Task: estimate the GGA-PBEsol result for P on the Al site at the Σ11 (113)[1-10] symmetric tilt grain boundary in L1_2 Al3Sc (one solute atom per 1.11 nm²) (remark: not checked against measurements).
Answer: min E_seg vs. substitutional solute in bulk Al3Sc (E_seg < 0: segregation favored) -0.63 eV